Task: estimate the HSE06-D3(BJ) result for the band of the Si-O stretch of OH bonded to Hf and Si (one mode per cell) at the reacting site before the step O-HfBr3* + H2S → O-HfBr2(SH)* + HBr (earlier: HfBr4 binds at O-H and loses Br as HBr) on Q³ α-cristobalite SiO2(101) surface (4.9 SiOH nm⁻²) (1.6 nm² cell) (remark: such values missed their lab check in r2SCAN+rVV10; less sure, as it couples to atoms that were held).
Answer: harmonic wavenumber 833 cm-1